When F6GaY in C2/m, #12 is calculated with r2SCAN+rVV10, the mean Bader basin volume (Y) is 12.6 Å³, the mean Bader basin volume (Ga) is 6.4 Å³ and the mean Bader basin volume (F) is 13.6 Å³. When Na2Cr2O7 (disodium dichromate) in P-1, #2 is calculated with r²SCAN, the mean Bader basin volume (Na) is 8.9 Å³, the mean Bader basin volume (Cr) is 7.2 Å³ and the mean Bader basin volume (O) is 17.6 Å³. When NbPd6Au2 in P42/mnm is calculated with r²SCAN, the mean Bader basin volume (Nb) is 12.4 Å³, the mean Bader basin volume (Pd) is 15.6 Å³ and the mean Bader basin volume (Au) is 17.4 Å³. When AgF4Sr in C2/m, #12 is calculated with r²SCAN, the mean Bader basin volume (Ag) is 16.4 Å³, the mean Bader basin volume (Sr) is 16.4 Å³ and the mean Bader basin volume (F) is 14.9 Å³. When CsSe2SnTl in C2/m, #12 is calculated with r2SCAN+rVV10, the mean Bader basin volume (Cs) is 37.6 Å³, the mean Bader basin volume (Tl) is 35.9 Å³, the mean Bader basin volume (Sn) is 31.9 Å³ and the mean Bader basin volume (Se) is 36.8 Å³. When CaO4Ti2 in I4_1/a, #88 is calculated with r2SCAN+U, the mean Bader basin volume (Ca) is 13.2 Å³, the mean Bader basin volume (Ti) is 8.5 Å³ and the mean Bader basin volume (O) is 14.6 Å³. When Au3C3Ta4V2 in C2/c, #15 is calculated with r²SCAN, the mean Bader basin volume (Ta) is 12.7 Å³, the mean Bader basin volume (V) is 9.3 Å³, the mean Bader basin volume (Au) is 21.7 Å³ and the mean Bader basin volume (C) is 11.0 Å³. When PtS (platinous sulfide) in P4_2/m, #84 is calculated with r²SCAN, the mean Bader basin volume (Pt) is 18.7 Å³ and the mean Bader basin volume (S) is 15.7 Å³.